## Ag/Ru(0001) (single adatom, 1.5% biaxial compression)
transition-state theory on r²SCAN+rVV10 results
remark: not checked against measurements; the program warned about an electronic state; only a scale, as the barrier is under 3 kT
Γ$_{hop}$ per path in the easiest direction at 25 °C: 8.8e+10 s⁻¹
Γ$_{hop}$ per path in the easiest direction at 100 °C: 1.5e+11 s⁻¹
Γ$_{hop}$ per path in the easiest direction at 250 °C: 2.6e+11 s⁻¹
Γ$_{hop}$ per path in the easiest direction at 400 °C: 3.6e+11 s⁻¹

## cubic SrTiO3 (Pm-3m) with Sn on 6.25% of the Ti sites (1.0×10²¹ cm⁻³), periodic array of neutral dopants, at the undoped r2SCAN lattice, no spin-orbit coupling
r2SCAN meta-GGA results
remark: the same calculation in HSE06 missed its lab check; forms that distort the whole host were lower
theoretical shift in bandgap energy from the undoped to the doped crystal (host-like band edges): 0.078 eV

## Si(100)-(2×1), with one Cl on each dimer atom, one impact of a neutral 25 eV Ne atom, incident along the normal, aimed at a point 0.1 Å from the highest Si atom, on a line that passes 0.75 Å from Cl 1.9 Å above the top and 0.10 Å from Si at the top, slab at 0 K, depths below the host's highest atom, negative above it
r²SCAN molecular dynamics results
remark: one trajectory, not a mean
instantaneous depth of the bombarding particle 27.2 fs into the trajectory: -2.39 angstrom
instantaneous depth of the bombarding particle 36.2 fs into the trajectory: -2.18 angstrom
instantaneous depth of the bombarding particle 65 fs into the trajectory: -2.26 angstrom
instantaneous depth of the bombarding particle 94.9 fs into the trajectory: -2.55 angstrom
instantaneous depth of the bombarding particle 118.9 fs into the trajectory: -3.15 angstrom
instantaneous depth of the bombarding particle 160.9 fs into the trajectory: -4.39 angstrom

## tetragonal O$_3$SrTi (I4/mcm, no. 140), Mg at the Ti position paired with a H interstitial defect, charge 0, spin 1/2, about C1 symmetry, nucleus: O with 1 Ti at 2.02 Å, 1 Mg at 2.05 Å and 3 Sr at 2.77 to 2.81 Å, with the most spin
r²SCAN on HSE06 geometries results
remark: this charge is never the stable one; some of the distortion may be the host's own
C$_Q$(¹⁷O): -10.6 MHz
spin density integrated over the atom's Voronoi cell: 0.601 electrons

## In-Ga-Zn oxide (amorphous, 2:3:1 metal atomic ratio), O atom (bonded to 3 Ga; 3.02 Å from the defect) at an O vacancy (charge +2; the missing O was bonded to 2 In and 2 Ga; nearest metals Ga at 2.1 Å, In at 2.3 Å, Ga at 2.4 Å, In at 2.7 Å and Ga at 3.3 Å)
r2SCAN meta-GGA results
remark: such values missed their lab check; a learned potential made the glass; the sign means little, as η is near 1
¹⁷O quadrupolar coupling constant C_Q: 4.58 MHz
quadrupolar asymmetry: 0.96

## gas-phase ZrCl$_3$(NiPr$_2$) fragmentation yielding ZrCl$_3$ and NiPr$_2$
r²SCAN-D4//ωB97X-D3(BJ) results
remark: not checked against measurements
0 K bond dissociation energy: 3.76 eV

## oxygen vacancy in amorphous tin–zinc oxide (Sn:Zn atomic ratio 1:2), sample size 24 (sites that can act as electron traps), Fermi level at E$_C$
r2SCAN meta-GGA results
remark: a learned potential made the glass; not checked against measurements
percentage of sites whose stable charge state is +2: 62 %
percentage of sites whose stable charge state is 0: 38 %

## zircon-type O$_4$SiZr, N at the O position paired with an O-site vacancy, charge 0, spin 1/2, about Cs symmetry, nucleus: Zr with 7 O at 2.06 to 2.24 Å, 3.76 Å from the atom with the most spin
HSE06 hybrid DFT results
remark: this charge is never the stable one; the isotropic part is numerically unsure by about 3 MHz; the isotropic part lacks core polarization
a$_{iso}$(⁹¹Zr): -23.1 MHz

## bare Ti(0001), ordered monolayer of the phosphonic acid C10H6F17O3P (R-PO(OH)2 → RPO3H* + ½ H2, R = 1H,1H,2H,2H-perfluorodecyl)
optB88-vdW on rev-vdW-DF2 geometries results
remark: not checked against measurements; r2SCAN+rVV10's magnetism here may be an artefact; a small difference, which magnifies errors; at one density or more, a packing that reacted further is lower, so the layer may not last; at one density or more, without spin, though the layer may be magnetic
incremental reaction energy per added molecule (2.25 → 2.69 nm⁻², negative if exothermic): -5.2 eV

## In-Ga-Zn oxide (amorphous, 1:1:4 metal atomic ratio), Zn atom (bonded to 4 O; 3.81 Å from the defect) at an O vacancy holding two H (charge +2; as one H on metal and a hydroxyl; the missing O was bonded to 1 In, 1 Ga and 2 Zn; nearest metals Ga at 1.9 Å, Zn at 2.0 Å, In at 2.6 Å, Ga at 3.3 Å and Zn at 3.5 Å)
HSE06 on r²SCAN geometries results
remark: such values missed their lab check; a learned potential made the glass; the structure isn't a minimum in HSE06
electric quadrupole interaction constant C_Q(⁶⁷Zn): -25.9 MHz

## barium and niobium co-doped Hf$_{0.5}$Zr$_{0.5}$O$_2$, monoclinic P21/c polymorph, 6.25% and 12.5% of cation sites respectively, zero external stress, random alloy modelled by one Hf$_{13}$Zr$_{13}$Nb$_4$Ba$_2$O$_{64}$ SQS
DFT-LDA results
remark: not checked against measurements
average high-frequency dielectric constant ε$_∞$: 5.37

## wurtzite Al$_{0.67}$Sc$_{0.33}$N(0001) thin-film capacitor with its top and bottom Mo(110) electrodes shorted together, 8 cation planes thick, ordered alloy with zigzag chains of the rarer cation, bcc Mo strained to fit the film, abrupt single-domain model, with Al in place of the metal of the electrode's first plane at its top interface, polarized away from the top interface
spin-polarized r²SCAN+rVV10 on geometries relaxed without spin results
remark: the same calculation in HSE06 missed its lab check; an electrode reconstructed
Φ$_n$ (P pointing away from the interface): 0.73 eV
Schottky barrier for electrons Φ$_{Bn}$ (P toward the contact): 1.48 eV
Schottky barrier for holes Φ$_{Bp}$ (P away from the contact): 2.68 eV
Schottky barrier for holes Φ$_{Bp}$ (P toward the contact): 1.93 eV